Calculated properties

crystal; space group; functional; modulus of rigidity (G) [GPa]; Young's modulus [GPa]
RuMnCa₂O₆; No. 14; r2SCAN; 89; 228